Calculations on wurtzite aluminium antimonide [P6_3mc] ((11-20) in-plane biaxial strain of -0.5%) with PBE yield a softest optical mode frequency at q = 0 (negative if unstable) of 46.04 1/cm.
Calculations on TiS [P-6m2] (+2% uniaxial strain along [0001]) with GFN1-xTB (tight binding) yield a softest optical mode frequency at q = 0 (negative if unstable) of 236.4 1/cm.
With PBE+D3, we obtain for NaAlS2 [I4_1/amd] (remark: doubtful) a softest optical mode frequency at q = 0 (negative if unstable) of -193.7 1/cm.
With PET-OMAD-S (machine-learned potential), we obtain for MgBi [P-6m2] ((0001) in-plane biaxial strain of -1%) a softest optical mode frequency at q = 0 (negative if unstable) of 118.8 1/cm.
Calculations on In3GaSe4 [P3m1] with PBE+D3(BJ) yield a softest optical mode frequency at q = 0 (negative if unstable) of 17.43 1/cm.
Calculations on Ga4P2AsSb [R3m] (in the unit cell of In4P2AsSb) with r2SCAN yield a softest optical mode frequency at q = 0 (negative if unstable) of 46.96 1/cm.
Calculations on B2 RuAl [Pm-3m] (+1.2% uniaxial strain along [110]) with PET-MAD-S 1.6 (machine-learned potential) yield a softest optical mode frequency at q = 0 (negative if unstable) of 308.4 1/cm.
With PBE, we obtain for Al5P3As2 [R3m] (+2% [0001] uniaxial strain) a softest optical mode frequency at q = 0 (negative if unstable) of 60.94 1/cm.
With CHGNet 0.3.0 (machine-learned potential), we obtain for InGaPSb [Pmm2] (-2.4% biaxial (001) strain at constant perpendicular cell length) (remark: doubtful: it relaxed to a cell whose proportions differ from the given one's by over 8%) a softest optical mode frequency at q = 0 (negative if unstable) of 51.43 1/cm.
With PBEsol, we obtain for a sheet of HfS2 (hafnium(IV) sulfide) (biaxial strain ε_∥ = +2.25%) a softest optical mode frequency at q = 0 (negative if unstable) of 150.4 1/cm.
With rev-vdW-DF2, we obtain for InBr (indium monobromide) [Cmcm] (+1% [100] uniaxial strain) a softest optical mode frequency at q = 0 (negative if unstable) of 23.02 1/cm.
Calculations on Al2ScLuO6 [P3m1] with SevenNet-l3i5 (machine-learned potential) yield a softest optical mode frequency at q = 0 (negative if unstable) of 42.65 1/cm.
With PET-OMat-S (machine-learned potential), we obtain for Sr2InPS6 [Pmm2] a softest optical mode frequency at q = 0 (negative if unstable) of -204.6 1/cm.
Calculations on FeSe (iron monoselenide) [P4/nmm] (in the unit cell of FeTe) with r2SCAN+rVV10 yield a softest optical mode frequency at q = 0 (negative if unstable) of 144.8 1/cm.
Calculations on Cd2MgSeTe2 [P3m1] with PBE yield a softest optical mode frequency at q = 0 (negative if unstable) of 28.23 1/cm.
With r2SCAN, we obtain for InSnTe2 [P4/mmm] (+1% biaxial (001) strain at constant perpendicular cell length) a softest optical mode frequency at q = 0 (negative if unstable) of 12.10 1/cm.
Calculations on Li2F [P-3m1] with PBE yield a softest optical mode frequency at q = 0 (negative if unstable) of 192.3 1/cm.
Calculations on Cd3MgZn2O6 [P31m] with r2SCAN yield a softest optical mode frequency at q = 0 (negative if unstable) of 71.74 1/cm.
Calculations on a sheet of SnSe (stannous selenide) with PW91 (remark: doubtful: the cell's symmetry or starting geometry may have kept it from a lower structure) yield a softest optical mode frequency at q = 0 (negative if unstable) of -32.48 1/cm.
Calculations on PTaO4 [Cmmm] with MACE-MPA-0+D3(BJ) (machine-learned potential) yield a softest optical mode frequency at q = 0 (negative if unstable) of -177.6 1/cm.
With SevenNet-0 (machine-learned potential), we obtain for anduoite (ruthenium diarsenide) (+1% [010] uniaxial strain) a softest optical mode frequency at q = 0 (negative if unstable) of 65.09 1/cm.
With PBE, we obtain for HfC (hafnium(IV) carbide) [P6_3mc] a softest optical mode frequency at q = 0 (negative if unstable) of 71.33 1/cm.
Calculations on Ga3AlP4 [P-4m2] with PBEsol yield a softest optical mode frequency at q = 0 (negative if unstable) of 83.93 1/cm.
Calculations on a sheet of HfSnSe4 with PBEsol yield a softest optical mode frequency at q = 0 (negative if unstable) of 31.87 1/cm.